DFT results

At the r2SCAN+D3(BJ)-ATM level, a neutral In-site vacancy (site 2 of 4) in In4Ga3BP8 (space group P2, #3) (32-atom cell, from the pure elements) shows a defect formation enthalpy ΔH_f of 4.20 eV. At the DFT-LDA level, the (100) surface of MoP2 (space group Cmc21) (6.2 Å film) (remark: doubtful: it includes the strain energy of another functional's geometry) shows a surface energy σ of 2.70 J/m^2. According to DFT-LDA, UIr2Ge2 (space group P4/nmm, #129) (remark: not the ground state; doubtful) has a mean atomic volume of 16.9 A^3/atom. At the SevenNet-l3i5 (machine-learned potential) level, InCrO2 (space group R-3m, #166) shows a B_0 of 109 GPa.